Compound; System; Functional; Remark; Defect transition level (+2/+1) above E_V of Si0.75Ge0.25 [eV]; Trap level (+2/+1) below E_C of Si0.75Ge0.25 [eV]; Defect level (+2/+1) above E_V of silicon [eV]; Depth of the (+2/+1) transition level below the Si conduction band edge [eV]; Defect transition level (+1/0) above E_V of Si0.75Ge0.25 [eV]; Trap level (+1/0) below E_C of Si0.75Ge0.25 [eV]
a Si vacancy near the interface of pseudomorphic Si0.75Ge0.25 on Si(001); 2.0 Å into the Si from interface 1, at a site bonded to 4 Si; HSE06; "one site in one model; one charge is only metastable; a nearby site is lower; a lower state of another sort isn't counted; this method missed its lab check"; -0.24; 1.15; 0.02; 1.10; -0.12; 1.03